First-principles data

Formula & Case & Theory & Remark & Quadrupole coupling C_Q of ²H [MHz] & Field-gradient asymmetry η \\
\hline
amorphous oxide of Ga and Zn in the atomic ratio 1:1 & H atom (neighbours Ga at 1.71 Å (which has 3 O), Ga at 1.80 Å (3 O); nearest O at 2.77 and 2.83 Å) at an O vacancy holding two H (charge +2; as one H on metal and a hydroxyl; the missing O was bonded to 2 Ga and 1 Zn; nearest metals Ga at 1.9 Å, Ga at 1.9 Å, Ga at 3.5 Å, Zn at 3.8 Å and Ga at 3.8 Å) & HSE06 on r²SCAN geometries & such values missed their lab check, which had only other elements; a learned potential made the glass; includes a lasting rearrangement of the glass & 0.069 & 0.25 \\
a-In–Ga–Zn–O with cation ratio In:Ga:Zn = 1:4:1 & H atom (of a hydroxyl; nearest O at 0.983 and 1.62 Å; its O has Ga at 1.96 Å (which has 6 O), Zn at 2.01 Å (4 O), Ga at 2.13 Å (5 O)) at interstitial H (charge -1; as a hydroxyl; nearest metals Zn at 2.4 Å, Ga at 2.4 Å, Ga at 2.4 Å, Ga at 2.5 Å and Ga at 2.7 Å) & r²SCAN & such values missed their lab check, which had only other elements; a learned potential made the glass; metals trap two of the electrons, and in HSE06 such forms are almost never as stable as charge +1; includes a lasting rearrangement of the glass & 0.221 & 0.01 \\
a-In–Ga–Zn–O with cation ratio In:Ga:Zn = 2:3:1 & H atom (of a hydroxyl; nearest O at 0.975 and 1.94 Å; its O has Ga at 1.88 Å (which has 4 O), In at 2.15 Å (6 O)) at interstitial H (charge +1; as a hydroxyl; nearest metals Ga at 2.4 Å, Ga at 2.6 Å, In at 2.7 Å, Ga at 2.8 Å and Ga at 3.0 Å) & LAK on r²SCAN geometries & such values missed their lab check, which had only other elements; a learned potential made the glass & 0.258 & 0.08 \\
a-In–Ga–Zn–O with cation ratio In:Ga:Zn = 4:2:3 & H atom (neighbours Ga at 1.56 Å (which has 2 O); nearest O at 2.44 and 2.53 Å) at an O vacancy holding two H (charge 0; as two H on metals; the missing O was bonded to 1 In, 1 Ga and 2 Zn; nearest metals Ga at 1.6 Å, Zn at 1.9 Å, In at 2.5 Å, Zn at 2.7 Å and Zn at 3.4 Å) & HSE06 on r²SCAN geometries & such values missed their lab check, which had only other elements; a learned potential made the glass & 0.079 & 0.09 \\
amorphous oxide of Ga and Zn in the atomic ratio 1:2 & H atom (neighbours Zn at 1.62 Å (which has 3 O), Zn at 1.82 Å (4 O); nearest O at 2.60 and 2.67 Å) at an O vacancy holding one H (charge -1; as H on metal; the missing O was bonded to 4 Zn; nearest metals Zn at 1.8 Å, Zn at 1.8 Å, Zn at 2.0 Å, Zn at 2.2 Å and Ga at 3.1 Å) & LAK on r²SCAN geometries & such values missed their lab check, which had only other elements; a learned potential made the glass; it may ionize in a larger cell; metals trap two of the electrons, and in HSE06 such forms are almost never as stable as charge +1 & 0.069 & 0.11 \\
amorphous oxide of Ga and Zn in the atomic ratio 1:5 & H atom (neighbours Zn at 1.69 Å (which has 3 O), Ga at 1.78 Å (4 O), Zn at 2.24 Å (4 O); nearest O at 2.51 and 2.60 Å) at interstitial H (charge -1; as H on metal; nearest metals Zn at 1.7 Å, Ga at 1.8 Å, Zn at 2.2 Å, Zn at 3.0 Å and Zn at 3.1 Å) & LAK on r²SCAN geometries & such values missed their lab check, which had only other elements; a learned potential made the glass; usually not the lowest form at this charge & 0.060 & 0.38 \\
amorphous oxide of In and Ga in the atomic ratio 3:1 & H atom (neighbours In at 1.84 Å (which has 5 O), In at 2.31 Å (6 O); nearest O at 2.32 and 2.36 Å) at interstitial H (charge -1; as H on metal; nearest metals In at 1.8 Å, In at 2.3 Å, Ga at 2.4 Å, Ga at 2.6 Å and Ga at 2.9 Å) & LAK on r²SCAN geometries & such values missed their lab check, which had only other elements; a learned potential made the glass; it may ionize in a larger cell; usually not the lowest form at this charge & 0.041 & 0.40 \\
amorphous oxide of In and Zn in the atomic ratio 1:5 & H atom (of a hydroxyl; nearest O at 0.974 and 2.19 Å; its O has Zn at 2.01 Å (which has 4 O), Zn at 2.10 Å (5 O), Zn at 2.11 Å (4 O)) at interstitial H (charge -1; as a hydroxyl; nearest metals Zn at 2.4 Å, Zn at 2.4 Å, Zn at 2.6 Å, Zn at 2.8 Å and In at 2.9 Å) & r²SCAN & such values missed their lab check, which had only other elements; a learned potential made the glass; it may ionize in a larger cell; metals trap two of the electrons, and in HSE06 such forms are almost never as stable as charge +1 & 0.274 & 0.03 \\
amorphous In-Ga-Zn oxide (In:Ga:Zn = 3:1:2) & H atom (of a hydroxyl; nearest O at 1.015 and 1.53 Å; its O has Ga at 1.86 Å (which has 5 O), In at 2.11 Å (6 O)) at interstitial H (charge +1; as a hydroxyl; nearest metals Ga at 2.3 Å, In at 2.7 Å, In at 2.7 Å, In at 2.9 Å and In at 2.9 Å) & r²SCAN & such values missed their lab check, which had only other elements; a learned potential made the glass; includes a lasting rearrangement of the glass & 0.159 & 0.14 \\
amorphous Ga$_{2}$O$_{3}$ (a-Ga$_{2}$O$_{3}$) & H atom (neighbours Ga at 1.58 Å (which has 4 O); nearest O at 2.57 and 2.62 Å; H at 2.26 Å) at an O vacancy holding two H (charge 0; as two H on metals; the missing O was bonded to 3 Ga; nearest metals Ga at 1.8 Å, Ga at 1.9 Å, Ga at 2.0 Å, Ga at 2.8 Å and Ga at 3.2 Å) & r²SCAN & such values missed their lab check, which had only other elements; a learned potential made the glass & 0.072 & 0.06 \\
a-In–Ga–Zn–O with cation ratio In:Ga:Zn = 2:1:1 & H atom (of a hydroxyl; nearest O at 0.977 and 1.73 Å; its O has Ga at 1.91 Å (which has 5 O), Zn at 2.15 Å (4 O)) at interstitial H (charge -1; as a hydroxyl; nearest metals Ga at 2.4 Å, In at 2.5 Å, Ga at 2.7 Å, Zn at 2.7 Å and In at 2.7 Å) & r²SCAN & such values missed their lab check, which had only other elements; a learned potential made the glass; metals trap two of the electrons, and in HSE06 such forms are almost never as stable as charge +1; includes a lasting rearrangement of the glass & 0.241 & 0.07 \\
amorphous oxide of In and Zn in the atomic ratio 1:3 & H atom (neighbours In at 1.81 Å (which has 4 O), Zn at 1.94 Å (3 O), Zn at 2.20 Å (4 O); nearest O at 2.57 and 2.64 Å) at an O vacancy holding two H (charge +2; as one H on metal and a hydroxyl; the missing O was bonded to 1 In and 3 Zn; nearest metals In at 1.9 Å, Zn at 2.2 Å, Zn at 2.2 Å, Zn at 2.3 Å and In at 3.3 Å) & HSE06 on r²SCAN geometries & such values missed their lab check, which had only other elements; a learned potential made the glass & 0.045 & 0.58 \\
a-In–Ga–Zn–O with cation ratio In:Ga:Zn = 2:1:3 & H atom (of a hydroxyl; nearest O at 0.985 and 2.54 Å; its O has Zn at 2.06 Å (which has 4 O), In at 2.17 Å (5 O), In at 2.50 Å (6 O); H at 1.62 Å) at two interstitial H from a split H2 (charge 0; as one H on metal and a hydroxyl; the metals nearest to either H are Zn at 1.7 Å, Zn at 1.8 Å, Zn at 2.2 Å, In at 2.6 Å and In at 2.8 Å) & r²SCAN & such values missed their lab check, which had only other elements; a learned potential made the glass & 0.241 & 0.07 \\